{"compound": "orthorhombic ScInN2", "space_group": "No. 31", "method": "r2SCAN", "lowest optical-branch frequency at the BZ center (negative for an imaginary mode) [cm-1]": 100.1, "relative permittivity ε_r (electronic contribution, averaged over directions)": 6.352, "isotropically averaged refractive index n(λ → ∞)": 2.520}
{"compound": "trigonal Hf2NbN3", "space_group": "No. 164", "system": "uniaxial strain ∥ [0001]: +4.5%, transverse dimensions constant", "method": "PBE", "electronic density of states near the Fermi level (within about 0.2 eV) [states/eV per atom]": 0.341, "applied uniaxial stress (σ > 0 for tension) [GPa]": 17.55}
{"compound": "tetragonal BaCo2Bi2O", "space_group": "No. 123", "method": "MACE-MPA-0 (machine-learned potential)", "average volume per atom [Å³ per atom]": 25}
{"compound": "monoclinic Hg4S3Se", "space_group": "No. 6", "method": "PBEsol", "average volume per atom [Å³ per atom]": 26}
{"compound": "SiMo4Ge7", "space_group": "Pm", "system": "+1.5% biaxial strain in the (001) plane", "method": "PET-OMAD-S (machine-learned potential)", "average volume per atom [Å³ per atom]": 16}
{"compound": "tetragonal Cs2ClBr", "space_group": "No. 123", "system": "biaxial ε_∥ = +3.6%, (001) plane", "method": "r2SCAN", "remark": "without LO-TO splitting", "top zone-centre optical mode [cm-1]": 119}
{"compound": "orthorhombic BaPdS2", "space_group": "No. 74", "method": "SevenNet-0 (machine-learned potential)", "enthalpy of formation [eV per atom]": -1.0}
{"compound": "LaCrO3", "space_group": "R-3c", "system": "+0.75% uniaxial strain along [0001]", "method": "PBEsol", "magnetic moment per atom [μ_B/atom]": 0.0}